{"compound": "rhombohedral Ge1 Mg1 O6 Si1 Zn1", "space_group": "R3", "system": "(0001) in-plane biaxial strain of +3%", "method": "DFT (PBE)", "electron band mass [m_e]": 0.30}
{"compound": "trigonal yttrium bismuth aluminum oxide YBiAl2O6", "space_group": "P-3m1", "method": "DFT (PBE)", "electron band mass [m_e]": 0.44}
{"compound": "rhombohedral Mg3 S3 Se2 Zn2", "space_group": "R3m", "method": "DFT-LDA", "electron band mass [m_e]": 0.16}
{"compound": "Cs2SnICl5", "space_group": "I4mm", "system": "+3% biaxial strain in the (100) plane", "method": "DFT (PBE)", "electron band mass [m_e]": 0.61}